Calculated properties

According to DFT (r2SCAN), Ru (hcp) sigma-7 (21-30)[0001] symmetric tilt boundary containing V (areal solute density 1/0.61 nm⁻²) (remark: not checked against measurements; the host has moments that may be an artifact) has a free-surface segregation energy from a substitutional site in bulk Ru (negative if bound) (solute at its most stable site on either fracture surface) of -0.42 eV.
According to DFT (r2SCAN), Zr segregant at the N-terminated Ru(0001)/TiN(111) coincidence interface (1 solute per 1.01 nm², 16:13 surface unit cell match, twist angle 13.9°, TiN strain 0.3% and 0.3%) (remark: not checked against measurements; an idealized interface, with no sites tried inside the TiN) has a free-surface segregation energy from a substitutional site in bulk Ru (negative if bound) (solute on the Ru fracture surface) of -1.54 eV.
At the r2SCAN+rVV10 level, Si at the coincidence interface of Ru(0001) with two sheets of graphene (a single solute atom per 0.82 nm², 13:16 in-plane cell ratio, misoriented by 13.9°, graphene strained -1%/-1%) (remark: not checked against measurements; an idealized interface, with no sites tried inside the graphene) shows a free-surface segregation energy from a substitutional site in bulk Ru (negative if bound) (solute on the Ru fracture surface) of -1.25 eV.